DFT results

orthorhombic BaPbNCl (Pmm2), at p = 1.5 GPa | r2SCAN | volume 26 Å³ per atom
NiTa2O6 (P42/mnm) | LDA (remark: doubtful: it includes the strain energy of another functional's geometry) | formation energy -2.8 eV per atom
tetragonal BaSrCl₄ (P4/mmm), under biaxial strain of +2.4% in the (110) plane | LDA | volume 29 Å³ per atom
tetragonal MoCoPt₂ (P4/mmm) | PBEsol | volume 14 Å³ per atom
cubic Ag₃Ga (Pm3̄m) | r2SCAN | density 9.634 g/cm³ | mean distance to the nearest neighbour 2.883 Å | lattice constant a 4.077 Å | mean distance from the Ga site to its 12 nearest neighbours 2.883 Å
cubic Laves phase UAl₂, uniaxial strain ∥ [001]: +2.4%, transverse dimensions constant | WC | density of states within about 0.2 eV of the Fermi level 1.780 states/eV per atom | spin polarisation near the Fermi level 39.49 % | largest spin moment on one atom 2.018 μB
orthorhombic Ta₆W₅Ru (Immm) | PBEsol | volume 16 Å³ per atom
trigonal LaSiTe₃ (P3̄1m) | HSE06+D3 | calculated smallest direct gap 1.708 eV
orthorhombic Ga₅N₂P₂As (Imm2), +1% strain applied along the [010] axis | HSE06 | calculated band gap 1.3 eV
hexagonal PdCu₁₅ (P6̄m2) | SevenNet-0 (machine-learned potential) | bulk modulus 149 GPa
orthorhombic ZrTiO₄ (Pmmm) | r2SCAN | longest distance from O to its first shell of neighbours 2.112 Å
Sr4PdAu3 (Pmm2) | TM | density of states within about 0.2 eV of the Fermi level 0.497 states/eV per atom